First-principles data

As2Mg2Sc (space group P-3m1) was studied in HSE06, where its calculated bandgap equals 0.00 eV.
Within rSCAN, HfLi4Na4O8Sn (space group P-1) is found to have a calculated bandgap of 3.16 eV.
Within PBEsol, a (110)-cut slab of IrMnTaTi (about 9 Å thick) is found to have a calculated bandgap of 0.00 eV.
As measured, bulk LaOPZn (P4/nmm) has a band gap of 1.5 eV (approximate). the LaOPZn(100) surface (space group P4/nmm) (6.0 Å film) was studied in N12-SX, where its calculated bandgap equals 1.35 eV.
Within N12-SX, the GaO5SrTa(110) surface (space group C2/c) (10.4 Å film) is found to have a calculated bandgap of 5.44 eV.
Within HSE06, the (100) surface of NbFe4B2 (space group Cmmm) (6.7 Å film) is found to have a calculated bandgap of 0.00 eV.
Within HSE06, CrN4Ti3 (space group R-3m) is found to have a calculated bandgap of 0.00 eV.
Within HISS, the MoTa5(110) surface (space group P4/mmm) (4.6 Å film) is found to have a calculated bandgap of 0.00 eV.
In experiments on bulk B12U (cubic B12U type, Fm-3m), the band gap is 0 eV (a metal, no gap). the B12U(001) surface (space group Fm-3m) (7.4 Å film) was studied in MS-PBEl, where its calculated bandgap equals 0.00 eV.
Within r2SCAN, the (11-20) surface of CaPdCuZn (space group R3m) (8.5 Å film) is found to have a calculated bandgap of 0.00 eV.
Within HSE06, BiIn2LaSe4 (space group P2/m) is found to have a calculated bandgap of 0.46 eV.
Within PBEsol, CLaSc (space group Pmmn) is found to have a calculated bandgap of 0.00 eV.